Calculated properties

Within r²SCAN+SOC, Nb3Co5 intermetallic (space group Cmmm, #65) is found to have a MAE density of 0.098 MJ/m³ and a magnetocrystalline anisotropy energy of 0.013 meV per magnetic atom.
Within DFT-r2SCAN, the 197Au Mössbauer spectrum of Au2ZnGa8 (space group C2/m) is found to have a gold quadrupole splitting Δ of 1.90 mm/s, a Vzz(Au) of 15.7 ×10²¹ V/m² and a ηQ(Au) of 0.96.
Within DFT-r2SCAN, Y2PdPt intermetallic (space group P2_1/m, #11) is found to have a Vzz(Pt) of -14.9 ×10²¹ V/m² and a ηQ(Pt) of 0.85.
PdPt2F9 (space group C2) was studied in DFT-r2SCAN, where its conduction-band effective mass at 6° from [101] equals 0.75 m₀, its conduction-band effective mass at 4° from [10−1] equals 4.5 m₀ and its conduction-band effective mass along b equals 6.6 m₀.
Within DFT-r2SCAN, strontium rhodium platinum germanide (Sr2Rh3PtGe4) (space group P-4m2, #115) is found to have a Vzz(Pt) of 7.48 ×10²¹ V/m² and a ηQ(Pt) of 0.00.
KFe(CO3)(PO4) (space group P21) was studied in r²SCAN+U shifted to the HSE06 gap, where its coefficient of direct absorption for 589 nm light equals 9.9 per μm.
Within DFT-r2SCAN, EuIrIn4 intermetallic (space group Cmcm, #63) is found to have a Vzz(Ir) of -7.33 ×10²¹ V/m² and a ηQ(Ir) of 0.94.
Within DFT-r2SCAN, Ca5NbN4F2 (space group Amm2) is found to have a net spin moment of 0.00 μ_B/atom.
Within DFT-r2SCAN, NiIr intermetallic (space group P-6m2, #187) is found to have a Vzz(Ir) of 6.91 ×10²¹ V/m², a ηQ(Ir) of 0.00, a magnitude of the Ir quadrupole coupling constant of 136 MHz and a max. NQR freq. (Ir) of 68.1 MHz.
rubidium copper titanium sulfide (Rb2Cu2TiS4) (space group P4_2/mcm, #132) (based on the r2SCAN crystal structure) was studied in G0W0 from PBE, where its calculated direct band gap equals 3.31 eV.
Within DFT-r2SCAN, manganese chromium molybdenum oxide (MnCr2MoO8) (space group Cmmm, #65) is found to have a Weiss constant θ of 155 K.
Within r²SCAN+rVV10, a MoSi2N4/PtSe2 van der Waals heterostructure is found to have an interface dipole energy of -0.183 eV.
Within DD-RSH-CAM, a Se-on-Te antisite (Se_{Te}) in ordered GeTe0.5Se0.5 (space group R3m, #160) (remark: further charges may be stable) is found to have a charge-state transition level (2-/0) referenced to the VBM of 0.28 eV and a charge-state transition level (2-/0) under the CBM of 0.09 eV.
Bi2ZnCoO6 (space group R3) was studied in r²SCAN+U, where its root-mean-square displacement of bismuth along the c axis at 298 K equals 0.075 Å, its Bi RMS displacement ⊥ c at 298 K equals 0.075 Å, its root-mean-square displacement of zinc along the c axis at 298 K equals 0.086 Å, its Zn RMS displacement ⊥ c at 298 K equals 0.079 Å, its root-mean-square displacement of cobalt along the c axis at 298 K equals 0.066 Å and its Co RMS displacement ⊥ c at 298 K equals 0.060 Å.
Hole-type charge carriers in strontium hexaaluminate (space group P6_3/mmc, #194) was studied in r²SCAN+SOC, where its peak relaxation-time-normalized power factor at 300 K equals 4.4 ×10¹⁰ W/(m K² s), its peak relaxation-time-normalized power factor at 600 K equals 5.9 ×10¹⁰ W/(m K² s) and its peak relaxation-time-normalized power factor at 900 K equals 6.5 ×10¹⁰ W/(m K² s).
Interstitial Nb in baddeleyite-type NbON (space group P21/c) was studied in r²SCAN with HSE06 band edges (remark: further charges may be stable), where its charge-state transition level (+/2+) referenced to the VBM equals 1.96 eV and its charge-state transition level (+/2+) under the CBM equals 0.81 eV.
Within r²SCAN with HSE06 band edges, Te vacancy in YAlTeO6 (space group P-31c) (in the growth that favours it most) is found to have a formation energy in the +3 charge state with the Fermi level at the valence band maximum of 4.81 eV and a formation energy in the +2 charge state with the Fermi level at the valence band maximum of 6.18 eV.
ordered W0.5Mo0.5Te1.5Se0.5 (space group P3m1, #156) was studied in r²SCAN+SOC, where its energy separation of the spin-split valence bands equals 490 meV.
titanium manganese palladium antimonide (Ti2MnPdSb2) (space group R3m, #160) was studied in r²SCAN+SOC, where its MAE density equals -0.023 MJ/m³ and its magnetocrystalline anisotropy energy equals -0.016 meV per magnetic atom.
A Hf-on-Zr antisite (Hf_{Zr}) in ordered Hf0.5Zr0.5O2 (space group Cmmm, #65) (in the growth limit that most favours this defect) was studied in r²SCAN with HSE06 band edges, where its formation energy in the 0 charge state with the Fermi level at the valence band maximum equals -0.07 eV.
Within DFT-r2SCAN, Mg6AuIn intermetallic (space group P4/mmm, #123) is found to have a Vzz(Au) of 2.32 ×10²¹ V/m², a ηQ(Au) of 0.00, a magnitude of the Au quadrupole coupling constant of 30.6 MHz and a max. NQR freq. (Au) of 15.3 MHz.
Within HSE06+SOC, n-type carriers in zinc sulfide (space group P3m1, #156) is found to have a thermopower at 600 K for a doping level of 1e+18 cm⁻³ of -378 uV/K, a thermopower at 600 K for a doping level of 1e+19 cm⁻³ of -190 uV/K and a thermopower at 600 K for a doping level of 1e+20 cm⁻³ of -60 uV/K.
Nb on the Hf site complexed with an O interstitial (Nb_{Hf}–O_{i}) in monoclinic hafnium oxide was studied in DFT-r2SCAN, where its pairing energy for (Nb_{Hf}-O_{i}) (q = +3) from Nb_{Hf} (q = +1) + O_{i} (q = +2) (positive = bound) equals -0.39 eV, its pairing energy for (Nb_{Hf}-O_{i}) (q = +2) from Nb_{Hf} (q = +1) + O_{i} (q = +1) (positive = bound) equals -0.21 eV, its pairing energy for (Nb_{Hf}-O_{i}) (q = -1) from Nb_{Hf} (q = +1) + O_{i} (q = -2) (positive = bound) equals 0.66 eV and its pairing energy for (Nb_{Hf}-O_{i}) (q = -2) from Nb_{Hf} (q = 0) + O_{i} (q = -2) (positive = bound) equals 0.21 eV.
Within r²SCAN+U+rVV10, Mn(CO3)(O2) (space group P1) is found to have an energy separation between the spin-up and spin-down valence band maxima of 1.07 eV and an energy of the other spin channel's band edge above the conduction band minimum of 2.94 eV.
Within r²SCAN with HSE06 band edges, Al on Ge's site in CdPtGeO5 (space group C2/c) (in equilibrium with the phases into which the crystal would decompose) is found to have a formation energy for EF in the middle of the band gap of 0.21 eV.
zinc oxide (based on the r2SCAN crystal structure) was studied in r²SCAN with independent particles and G0W0's gap, where absorption reaches 1 per μm, where its calculated Eg,opt equals 3.14 eV. Measurements on it find a band gap of 3.2 eV (wurtzite).
Within DFT-r2SCAN, In6Ga5Sn intermetallic (space group C2/m, #12) is found to have an E above hull of 86 meV/atom.
Within r²SCAN+SOC, FeKSeS (space group C2, #5) is found to have a MAE density of 0.11 MJ/m³ and a magnetocrystalline anisotropy energy of 0.073 meV per magnetic atom.
Within r²SCAN+rVV10 with HSE06 band edges, Mn on the Bi site (Mn_{Bi}) in bismuth telluroiodide (space group P2_1/m, #11) (chemical potentials set by the host's decomposition products) is found to have a formation energy in the +1 charge state with the Fermi level at the valence band maximum of 0.64 eV and a formation energy in the 0 charge state with the Fermi level at the valence band maximum of 0.99 eV.
Within r²SCAN+rVV10 with HSE06 band edges, the SnS(100) [Pnma]/Al4C3(0001) [R-3m] interface (remark: this method missed its lab check) is found to have a valence-band offset (SnS minus Al4C3) of -0.04 eV.
Within r²SCAN with HSE06 band edges, S on the N site (S_{N}) in Sr2PO3N (space group Pnma, #62) (in the growth limit that most favours this defect) is found to have a formation energy in the +1 charge state with the Fermi level at the valence band maximum of -0.17 eV.
Within DFT-r2SCAN, CsCr4VSe8 (space group P-1) is found to have a m(V) of 1.84 μB.